r2SCAN+D4 predicts that C16H2Br2F10N4 (space group P-1) (at 2 GPa) (remark: doubtful) has an electron effective mass m* of 5.02 m_e.